DFT results

Within r2SCAN+rVV10, one CH4 molecule in amorphous SiO₂ (low density) (at one cell's bottleneck, in a ring of 9 Si and 9 O atoms, centred 2.6 Å from the nearest atom of the undisturbed glass, closest contact H to O 2.38 Å, at the transition state) (remark: the glass is a bond-switching model) is found to have a guest harm. vib. freq. (7th highest, glass fixed) of 1340 cm⁻¹, a guest harm. vib. freq. (8th highest, glass fixed) of 1310 cm⁻¹, a guest harm. vib. freq. (9th highest, glass fixed) of 1310 cm⁻¹, a guest harm. vib. freq. (10th highest, glass fixed) of 310 cm⁻¹, a guest harm. vib. freq. (11th highest, glass fixed) of 280 cm⁻¹ and a guest harm. vib. freq. (12th highest, glass fixed) of 230 cm⁻¹.